Calculated properties

[rSCAN] (110) rock-salt LiCl surface [Fm-3m], film thickness 5.4 Å: E_vac − E_VBM = 6.71 eV